BaCa2Mg (P4/mmm), (110) slab, t_film = 11.1 Å by PET-OMAD-S (machine-learned potential) -> surface energy 0.4 J/m²
Nb2Ta2Ti (C2/m), (100) slab, t_film = 20.0 Å by PBEsol -> surface energy 2.9 J/m²
HfMn2O8W (Cmmm), (010) slab, t_film = 3.5 Å by PET-OMat-S (machine-learned potential) (remark: not the ground state) -> surface energy 0.4 J/m²
Cu2La2O5 (C2/m), (100) slab, t_film = 12.2 Å by SevenNet-0 (machine-learned potential) -> surface energy 0.5 J/m²
HfN5Y4 (I4/m), (110) slab, t_film = 21.3 Å by HSE12s (remark: doubtful: it includes the strain energy of another functional's geometry) -> surface energy 1.9 J/m²
AsMo2S2 (P21/m), (010) slab, t_film = 9.5 Å by r²SCAN -> surface energy 1.2 J/m²
AgCsS3 (C2/c), (100) slab, t_film = 11.2 Å by r²SCAN -> surface energy 0.5 J/m²
Sc3RuCo2Sn3 (P-62m), (10-10) surface, 12.8 Å film by PBEsol -> surface energy 1.6 J/m²